Calculated properties

RuF5···SiH4 precursor complex on the gas-phase silylation pathway to Ru(SiH3)F4 + HF, 2S + 1 = 4 | ωB97X-D3(BJ) | ΔS with respect to the free reactants at 298 K and 1 bar: -133.4 J/(mol K) | Ru–H bond length (additional bond between the reactants): 1.83 Å | Mayer bond order of the additional Ru–H bond between the two reactants: 0.35 | Hirshfeld fragment charge (first reactant): -0.21 e | α minus β electron population on the first reactant's atoms: 3.01
β-Si$_{3}$N$_{4}$ (0001) facet functionalized with NH$_{2}$ at 6.0/nm² and NH at 6.0/nm², N atom (in C4H12NSi; bonded to 2 C and Si) of the adsorbed product of the step N-H* + SiH2(NEt2)2 → N-SiH2(NEt2)* + HNEt2, surface coverage 0.67 nm⁻² | r²SCAN ΔSCF on r²SCAN+rVV10 geometries (remark: not checked against measurements; the product may have lower forms) | core-level N 1s binding-energy shift (relative to N bonded to 2 C and Si in gaseous SiH2(NEt2)2): -1.00 eV | initial-state part of the N 1s shift (relative to N bonded to 2 C and Si in gaseous SiH2(NEt2)2): -0.18 eV | final-state (screening) part of the N 1s shift (relative to N bonded to 2 C and Si in gaseous SiH2(NEt2)2): -0.82 eV
IrCl(PF$_{3}$) → IrCl + PF$_{3}$ (gas phase) | B2GP-PLYP-D3(BJ)//ωB97X-D3(BJ) (remark: not checked against measurements) | bond dissociation energy D_0: 2.54 eV
third transition state in the aqueous cleavage of the Si-O bond of Si-OH at a corner of the cage Si4O6, whose other corners bear H (a cluster model of SiO2) by HF with H3O⁺, 3 further explicit waters, etchant at 1 mol/L, its parts already together, associative path; at this point: Si-O breaks | B3LYP-D4/C-PCM | Si(central)–O(leaving) bond length: 2.369 Å | magnitude of the imaginary frequency ν‡: 97 1/cm
thermal ALD of Rh on Rh(111) from Rh(acac)(cod), then O2, doses: 10 Pa for 2 s then 100 Pa for 10 s, with 5 s purges, acac: acetylacetonate, cod: 1,5-cyclooctadiene | a mean-field microkinetic model on optB88-vdW//rev-vdW-DF2 (worse than guessing on published processes) (remark: this model missed its lab check; the model has no sink for the precursor's carbon, so any that stays limits growth; no sign that the precursor is stable) | upper temperature limit of the ALD window (scanned from 50 to 400 °C): 400 °C
MgO, Cu$_\text{Mg}$, most favourable atomic arrangement for each defect charge | DD-r²SCAN (remark: not checked against measurements) | isotropic elastic dipole in charge state -1 with the Fermi level at the VBM (positive for lattice expansion): 5.2 eV
5L MoS$_{2}$ (AbA BaB AcA BaB AbA), registry given bottom first, anions in caps | r²SCAN+rVV10 (remark: not checked against measurements) | valence band edge E$_{v}$ at the zone centre relative to the vacuum above the top surface: -5.494 eV | layer-projected weight of the valence band maximum (VBM) on layer 1 from the bottom: 4 % | layer-projected weight of the valence band maximum (VBM) on layer 2 from the bottom: 24 % | layer-projected weight of the valence band maximum (VBM) on layer 3 from the bottom: 44 % | layer-projected weight of the valence band maximum (VBM) on layer 4 from the bottom: 24 % | layer-projected weight of the valence band maximum (VBM) on layer 5 from the bottom: 4 %
clean RuAl(110), C atom (bonded to 3 H and In) of intact adsorbed InMe3, surface coverage 1.00 nm⁻² | PBEsol ΔSCF on r²SCAN+rVV10 geometries (remark: not checked against measurements; at best metastable, as a reacted form is lower) | C 1s binding energy shift with respect to C bound to 3 H and one In in gaseous trimethylindium after addition of the adsorbate-free substrate's work function: -1.46 eV
ZrO$_{2}$:Ba (Pca2₁, 3.12% cation-site substitution, 1.56% of O sites vacant for charge balance), (001) layer under equibiaxial strain of +2%, one Zr$_{31}$BaO$_{63}$ special quasi-random cell, domain-wall-free switching through Pbcm with oxygen displaced across the cation layers | r²SCAN+rVV10 (remark: not checked against measurements) | activation barrier for ferroelectric switching: 135.0 meV per formula unit | energy of the switched state relative to the initial state, with the dopant sites unchanged: 0.0 meV per formula unit | spontaneous polarization P$_{s}$ (half the switched charge along c): 67.4 μC/cm2
amorphous oxide with a metal composition of In:Ga:Zn = 3:1:1, Zn atom (bonded to 5 O; 3.75 Å from the defect) at an O vacancy holding one H (charge +1; as H on metal; the missing O was bonded to 2 In and 1 Zn; nearest metals In at 1.9 Å, In at 2.2 Å, Zn at 3.0 Å, Ga at 3.2 Å and In at 3.7 Å) | LAK on r²SCAN geometries (remark: such values missed their lab check; a learned potential made the glass; includes a lasting rearrangement of the glass) | nuclear quadrupole coupling constant C_Q of ⁶⁷Zn: -27.3 MHz
O at the coherent interface of Rh(111) with Ru(0001), one solute atom per 0.75 nm², matched at 1:1 surface cells, rotated by 0°, Ru strained by -0.6% and -0.6% | RPBE (remark: not checked against measurements; an idealized interface, with no sites tried inside the Ru) | solute binding energy at the most stable site relative to an interstitial site in bulk Rh, negative if bound: -0.23 eV
ZrO$_{2}$:Y (Pca2₁, 6.25% cation-site substitution, 1.56% of O sites vacant for charge balance), (111) epitaxial film, biaxial strain of -2%, alloy modelled by one Zr$_{30}$Y$_{2}$O$_{63}$ SQS, spatially uniform switching via a tetragonal structure | r2SCAN (remark: the same calculation in r2SCAN+rVV10 missed its lab check; real films switch at far lower fields) | E$_{c}$,int from the path's maximum slope, forward direction: 6.9 MV/cm | backward intrinsic coercive field (maximum-slope estimate from the switching path): 4.9 MV/cm